First-principles data

crystal  space group  system  theory  remark  result
CaHf2P3  P-3m1  -  r2SCAN  -  shear modulus 74 GPa; Young's modulus 179 GPa
Bi2TeS2  R3m  (01-18) surface  r2SCAN+rVV10  -  surface energy 0.41 J/m2
HgCd3O4  Pmn21  -  HSE06  or more  least vertical distance from the electrons' band to the next, near its edge, in HSE06 3 eV
ZnMn2Se4  Fd-3m  -  r2SCAN  -  shear modulus 19 GPa; Young's modulus 53 GPa
Rb2Sn3O7  Pnma  -  r2SCAN  -  calculated band gap 2.36 eV
(100) CaBi2Ta2O9 surface  Cmc2_1  -  band alignment in G0W0 (on r2SCAN's bands)  -  ionisation energy by G0W0 8.71 eV; electron affinity by G0W0 4.03 eV; barrier for holes from CdTe by G0W0 at the most stable face 2.42 eV; limiting barrier from CdTe by G0W0 0.46 eV; barrier for electrons from CdTe by G0W0 at the most stable face 0.46 eV
Zr2Si  I4/mcm  dilute Lu solute  r2SCAN  -  heat of solution of Lu 0.34 eV; heat of solution of Lu at saturation 0.44 eV; change of volume by one atom of Lu 3.7 Å³; binding energy of Lu with a vacancy 0.20 eV
AlTe  P6_3/mmc  -  optB86b-vdW  -  formation energy -0.37 eV/atom